DFT results

DFT (r2SCAN) predicts that Cu₃MnTe₂S₂ (No. 35) has a density of states at the Fermi level with spin-orbit coupling of 0.37 per eV per atom.
DFT (r2SCAN) gives the lanthanum rhodium aluminum germanide La₂RhAl₄Ge₂ (No. 139) a bulk modulus K of 86 GPa.